Computed values

Crystal  Space group  Case  Method  Result
aluminum arsenide (AlAs)  -  -3.6% strain along [110], no Poisson relaxation  GFN1-xTB (tight binding)  strain-induced change in total energy 10.68 meV atom⁻¹; axial stress under uniaxial loading (tensile positive) -4.516 GPa
rutile SnO2  P42/mnm  -3% biaxial strain in (001), no Poisson relaxation  rigid-ion Morse (force field)  strain-induced change in total energy 35.82 meV atom⁻¹; mean in-plane normal stress in the tension-positive convention -17.22 GPa
LiBC  P63/mmc  uniaxial strain ε = +1% along [1-100]  CHGNet 0.3.0 (machine-learned potential)  strain-induced change in total energy 0.820 meV atom⁻¹; axial stress under uniaxial loading (tensile positive) 3.269 GPa
α-Sn  -  +1.5% biaxial strain parallel to (001)  MACE-MPA-0 (machine-learned potential)  strain-induced change in total energy 2.001 meV atom⁻¹; mean in-plane normal stress in the tension-positive convention 0.585 GPa
rock-salt ScAs  Fm-3m  -1% biaxial strain in the (001) plane  PET-OMAD-S (machine-learned potential)  strain-induced change in total energy 2.910 meV atom⁻¹; mean in-plane normal stress in the tension-positive convention -2.416 GPa
SiGe  P-3m1  +1% biaxial strain in the (0001) plane  Tersoff (force field)  strain-induced change in total energy 2.617 meV atom⁻¹; mean in-plane normal stress in the tension-positive convention 1.943 GPa
fluorite CdF2  -  +2.4% biaxial strain parallel to (001)  WC  strain-induced change in total energy 9.046 meV atom⁻¹; mean in-plane normal stress in the tension-positive convention 4.554 GPa
ZrO2  P42/nmc  +2% biaxial strain in the (001) plane  PET-OMat-S (machine-learned potential)  strain-induced change in total energy 14.61 meV atom⁻¹; mean in-plane normal stress in the tension-positive convention 9.770 GPa
zinc-blende ZnSe  F-43m  +2% biaxial strain in the (001) plane, other dimensions held  PBEsol  strain-induced change in total energy 6.273 meV atom⁻¹; mean in-plane normal stress in the tension-positive convention 2.576 GPa
lithium oxide (Li2O)  Fm-3m  strained +1.5% in shear between [001] and [110]  PBE  strain-induced change in total energy 0.323 meV atom⁻¹; shear stress 0.845 GPa
cubic BN  -  -3% biaxial strain parallel to (001)  SevenNet-0+D3(BJ) (machine-learned potential)  strain-induced change in total energy 21.06 meV atom⁻¹; mean in-plane normal stress in the tension-positive convention -20.18 GPa
ordered Mg0.5Zn0.5O  P3m1  uniaxial strain ε = +3% along [0001]  PBEsol+D3  strain-induced change in total energy 2.484 meV atom⁻¹; axial stress under uniaxial loading (tensile positive) 2.625 GPa